Computed values

We ran r2SCAN+U on HfNpSr2O6 (C2/m, monoclinic) and found that its strontium electric field gradient (Vzz) is -5.76 ×10²¹ V/m², its ηQ(Sr) is 0.57, its magnitude of e²qQ/h at the Sr site is 42.5 MHz, its highest Sr NQR frequency is 6.89 MHz, its hafnium electric field gradient (Vzz) is -5.15 ×10²¹ V/m² and its ηQ(Hf) is 0.05. We ran r2SCAN+rVV10 on SnAg2EuSe4 (I222, orthorhombic) and found that its silver electric field gradient (Vzz) is -11.5 ×10²¹ V/m², its ηQ(Ag) is 0.87, its europium electric field gradient (Vzz) is -3.99 ×10²¹ V/m², its ηQ(Eu) is 0.10, its magnitude of e²qQ/h at the Eu site is 87.2 MHz and its highest Eu NQR frequency is 26.1 MHz. We ran r2SCAN on In3Rh2Y3 (P-62m, hexagonal) and found that its yttrium electric field gradient (Vzz) is 6.46 ×10²¹ V/m², its ηQ(Y) is 0.28, its rhodium electric field gradient (Vzz) is 12.2 ×10²¹ V/m², its ηQ(Rh) is 0.00, its indium electric field gradient (Vzz) is -10.2 ×10²¹ V/m² and its ηQ(In) is 0.69. We ran r2SCAN on Sn4Ag3ScLa2 (P-4m2, tetragonal) and found that its lanthanum electric field gradient (Vzz) is 4.38 ×10²¹ V/m², its ηQ(La) is 0.82, its magnitude of e²qQ/h at the La site is 21.8 MHz, its highest La NQR frequency is 4.33 MHz, its scandium electric field gradient (Vzz) is -1.23 ×10²¹ V/m² and its ηQ(Sc) is 0.00. We ran r2SCAN on cubic Laves phase Al2Pu and found that its plutonium electric field gradient (Vzz) is 0.00 ×10²¹ V/m², its aluminum electric field gradient (Vzz) is 0.99 ×10²¹ V/m², its ηQ(Al) is 0.00, its magnitude of e²qQ/h at the Al site is 3.49 MHz and its highest Al NQR frequency is 1.05 MHz. When CsTcO4NCl (P2_12_12_1, orthorhombic) is calculated with r2SCAN, the chlorine electric field gradient (Vzz) is 17.9 ×10²¹ V/m², the ηQ(Cl) is 0.02, the magnitude of e²qQ/h at the Cl site is 35.3 MHz and the highest Cl NQR frequency is 17.7 MHz. We ran r2SCAN+rVV10 on C22H28Br2N4O2PdS2 (P-1, triclinic) and found that its oxygen electric field gradient (Vzz) is -15.3 ×10²¹ V/m², its ηQ(O) is 0.11, its magnitude of e²qQ/h at the O site is 9.49 MHz, its highest O NQR frequency is 2.84 MHz, its sulfur electric field gradient (Vzz) is 18.4 ×10²¹ V/m² and its ηQ(S) is 0.30. When Ni7CaO12 (Im-3, cubic) is calculated with r2SCAN+U, the calcium electric field gradient (Vzz) is 0.00 ×10²¹ V/m², the oxygen electric field gradient (Vzz) is -13.6 ×10²¹ V/m², the ηQ(O) is 0.40, the magnitude of e²qQ/h at the O site is 8.44 MHz and the highest O NQR frequency is 2.46 MHz. When AuZr2Sb3 (P-4m2, tetragonal) is calculated with r2SCAN, the zirconium electric field gradient (Vzz) is -1.49 ×10²¹ V/m², the ηQ(Zr) is 0.81, the magnitude of e²qQ/h at the Zr site is 6.32 MHz and the highest Zr NQR frequency is 1.73 MHz. When InK6S4Cl (P6_3mc, hexagonal) is calculated with r2SCAN+rVV10, the indium electric field gradient (Vzz) is 2.47 ×10²¹ V/m², the ηQ(In) is 0.00, the magnitude of e²qQ/h at the In site is 46.1 MHz, the highest In NQR frequency is 7.69 MHz, the chlorine electric field gradient (Vzz) is -0.73 ×10²¹ V/m² and the ηQ(Cl) is 0.00. When BiSrBaO4 (I4mm, tetragonal) is calculated with r2SCAN, the barium electric field gradient (Vzz) is -10.8 ×10²¹ V/m², the ηQ(Ba) is 0.00, the magnitude of e²qQ/h at the Ba site is 61.5 MHz, the highest Ba NQR frequency is 30.8 MHz, the strontium electric field gradient (Vzz) is -7.08 ×10²¹ V/m² and the ηQ(Sr) is 0.00. We ran r2SCAN+rVV10 on Zr5As2Te4 (R-3m, rhombohedral) and found that its arsenic electric field gradient (Vzz) is 0.48 ×10²¹ V/m², its ηQ(As) is 0.00, its magnitude of e²qQ/h at the As site is 3.57 MHz and its highest As NQR frequency is 1.79 MHz.